Calculated properties

formula; symmetry; functional; result
tetragonal Al₂CTe; I-42d; DFT-HSE06; calculated energy band gap 1.38 eV
orthorhombic MgAuAl; Pnma; r²SCAN, from the optical spectrum; intraband plasma frequency 5.81 eV
MgCuAl2; Cmcm; DFT-PBEsol; resistivity ρ at 300 K 5.8 uOhm cm
tetragonal BaPd₂P₂; P4/mmm; DFT-r2SCAN; "planar-surface αs 54 %; negative of the ratio of the real to the imaginary part of the permittivity at 800 nm 0.26; reflectance R at λ = 800 nm 46 %; T_vis (daylight, 10 nm thick film) 52 %; reflectance difference between polarizations at 800 nm 9 points; intermediate principal plasma energy normalized to the largest 1"